Calculated properties

[TASK] Y on Hf's site near the interface of monoclinic HfO2(001) on amorphous SiO2, site bonded to 7 O atoms, 0.9 Å on the monoclinic HfO2 side of interface 2 (remark: one site in one model; a metastable level in HSE06; the same calculation in HSE06 missed its lab check): height of the +1/0 charge-state transition level above the valence band maximum of monoclinic HfO2 = 0.60 eV, height of the 0/-1 charge-state transition level above the valence band maximum of monoclinic HfO2 = 0.79 eV